DFT results

According to r2SCAN, Remeika phase La3Co4Sn13 has a per-atom electron population of the occupied Sn(5s) states of 1.5, a centroid of the occupied Sn 5s PDOS (EF = 0) of -7.21 eV, a per-atom electron population of the occupied Sn(5p) states of 2.5 and a centroid of the occupied Sn 5p PDOS (EF = 0) of -3.12 eV.
At the r2SCAN level, Na2FeN2 (Ibam, No. 72) shows a per-atom electron population of the occupied Fe(3d) states of 6.1, a centroid of the occupied Fe 3d PDOS (EF = 0) of -4.09 eV, a per-atom electron population of the occupied N(2p) states of 4.3 and a centroid of the occupied N 2p PDOS (EF = 0) of -3.59 eV.
According to r2SCAN, PtInSb (P4/nmm, No. 129) has a per-atom electron population of the occupied Pt(5d) states of 9.0, a centroid of the occupied Pt 5d PDOS (EF = 0) of -3.87 eV, a per-atom electron population of the occupied In(5s) states of 1.1, a centroid of the occupied In 5s PDOS (EF = 0) of -6.15 eV, a per-atom electron population of the occupied In(5p) states of 2.0 and a centroid of the occupied In 5p PDOS (EF = 0) of -3.83 eV.
According to r2SCAN, Hf3NiPd3As4 (Pm) has a per-atom electron population of the occupied As(4s) states of 1.5, a centroid of the occupied As 4s PDOS (EF = 0) of -12.21 eV, a per-atom electron population of the occupied As(4p) states of 3.7 and a centroid of the occupied As 4p PDOS (EF = 0) of -4.32 eV.
At the r2SCAN level, Ba3In2(HPO3)6 (R-3, No. 148) shows a per-atom electron population of the occupied Ba(5p) states of 6.0, a normalized first moment of the occupied Ba 5p projected density of states about the VBM of -10.07 eV, a per-atom electron population of the occupied In(5s) states of 0.5, a normalized first moment of the occupied In 5s projected density of states about the VBM of -6.24 eV, a per-atom electron population of the occupied In(5p) states of 0.8 and a normalized first moment of the occupied In 5p projected density of states about the VBM of -4.51 eV.
At the r²SCAN+rVV10 level, Ag2CdSnSe4 (I-42m) shows a per-atom electron population of the occupied Ag(4d) states of 9.8, a normalized first moment of the occupied Ag 4d projected density of states about the VBM of -3.37 eV, a per-atom electron population of the occupied Cd(4d) states of 10, a normalized first moment of the occupied Cd 4d projected density of states about the VBM of -8.57 eV, a per-atom electron population of the occupied Sn(5s) states of 1.3 and a normalized first moment of the occupied Sn 5s projected density of states about the VBM of -8.44 eV.
According to r²SCAN+rVV10, RbAg2ReBr8 (P-1) has a per-atom electron population of the occupied Br(4p) states of 5.4 and a centroid of the occupied Br 4p PDOS (EF = 0) of -2.53 eV.
According to r2SCAN, Ca2MgCu3Ga4 (P-4m2, No. 115) has a per-atom electron population of the occupied Cu(3d) states of 9.7, a centroid of the occupied Cu 3d PDOS (EF = 0) of -3.28 eV, a per-atom electron population of the occupied Ga(4s) states of 1.4, a centroid of the occupied Ga 4s PDOS (EF = 0) of -6.27 eV, a per-atom electron population of the occupied Ga(4p) states of 2.8 and a centroid of the occupied Ga 4p PDOS (EF = 0) of -2.40 eV.